DFT (r2SCAN) gives amorphous SiO2 with one added Mn atom (defect charge +1, EF at mid-gap, mean over cells (lowest-energy site in each)) (remark: not checked against measurements; a learned potential made the glass) a solution energy with bulk manganese as the reference state of 1.94 eV and a solution energy relative to an isolated Mn atom of -1.28 eV.
rev-vdW-DF2//r2SCAN+rVV10 predicts that the reaction HfCl4 → HfCl3* + Cl* at a full inhibitor layer of (dimethylamino)trimethylsilane (bound by SiMe3(NMe2) → SiC4H12N* + CH3*; 0.9 per nm²) on bare amorphous Al2O3 substrate (surface cell area 1.11 nm²) (remark: not checked against measurements; in the adsorbed product the ligand only bridges to the surface; one patch of a glass that a learned potential made) has a reaction energy with the products still adsorbed, referenced to the separated reactants of -1.52 eV.
DFT (r2SCAN) gives Si at a Σ = 13 (431)[-111] symmetric tilt GB in body-centred cubic Mo (replacing molybdenum 2.3 Å from the grain-boundary plane, one solute atom for every 1.01 nm²) (remark: this method missed its lab check) a dopant or impurity segregation energy, bulk Mo substitutional site as zero (negative if trapped) of -0.25 eV.
r2SCAN+rVV10 gives tetragonal (P42/nmc) Hf0.5Zr0.5O2 with Mn on 3.12% of the cation sites and compensating vacancies on 1.56% of the O sites (stress-free, one quasi-random Zr16Hf15MnO63 cell) (remark: not checked against measurements) a mean optical dielectric constant of 4.92.
rev-vdW-DF2 gives the reaction CHC(CF)O* → CHC(C)O* + F* on Cu(111) (remark: not checked against measurements) a reaction energy relative to isolated adsorbed species, without coadsorbate interactions of 0.05 eV.
RPBE on rescaled r2SCAN geometries predicts that an isolated [100] nanowire with a diameter of 0.65 nm, made of cubic Ir (iridium) [Fm-3m] (periodic cell containing 9 atoms) (remark: functionals differ widely on its moments; its moments gain little, and may vanish with more k-points) has a DOS at EF of 1.93 states/(eV atom).
r2SCAN+rVV10 predicts that the etch step (*N)2(*NH)TiF + H2O(g) → (*N)2TiF(OH)···*NH2 (H2O adding across the Ti-N back bond (to *NH); Ti in place of the reacting Si atom) on β-Si3N4(0001) with NH2 and NH coverages of 6.0 and 6.0 nm⁻² (cell area 1.50 nm²) has a length of the new titanium–oxygen bond in the reaction product of 1.95 angstrom and a length of the new nitrogen–hydrogen bond in the reaction product of 1.02 angstrom.
optB88-vdW on rev-vdW-DF2 geometries predicts that an ordered monolayer of the thiol C12H10S (R-SH → RS* + ½ H2, R = biphenyl-4-yl) on clean ruthenium (0001) surface (remark: not checked against measurements; a small difference, which magnifies errors) has an energy change per molecule added on taking the packing density from 3.17 to 3.97 per nm² (negative if energy is released) of -2.9 eV and an energy change per molecule added on taking the packing density from 3.97 to 4.54 per nm² (negative if energy is released) of -2.0 eV.